DFT results

Formula & Symmetry & System & Method & Result \\
\hline
CoCuO4 & I41md & - & LDA & density of states within about 0.4 eV of the Fermi level 0.770 states/eV per atom; spin polarisation near the Fermi level -13.03 %; largest spin moment on one atom 0.892 μB \\
orthorhombic Zr2NbWS8 & Imm2 & - & rVV10 & density of states within about 0.4 eV of the Fermi level 0.327 states/eV per atom \\
rhombohedral As10Te3 & R-3m & at 3 GPa & LDA & density of states within about 0.4 eV of the Fermi level 0.200 states/eV per atom \\
orthorhombic In8B2AsPSb8 & C222 & - & r2SCAN & density of states within about 0.4 eV of the Fermi level 0.098 states/eV per atom \\
monoclinic PtAuAg10 & Cm & +1.6% uniaxial strain along [010] & PBEsol & density of states within about 0.4 eV of the Fermi level 0.296 states/eV per atom; energy relative to the unstrained cell 2.122 meV/atom; uniaxial stress, positive in tension 2.380 GPa \\
NiSb4Te7 & P-3m1 & - & vdW-DF-cx & density of states within about 0.4 eV of the Fermi level 0.460 states/eV per atom \\
triclinic In3TeSeS2 & P-1 & P-1 order with 80% unlike pairs & LDA & density of states within about 0.4 eV of the Fermi level 0.220 states/eV per atom \\
trigonal SnPt4S7Se3 & P3m1 & at 6 GPa & rev-vdW-DF2 & density of states within about 0.4 eV of the Fermi level 0.187 states/eV per atom \\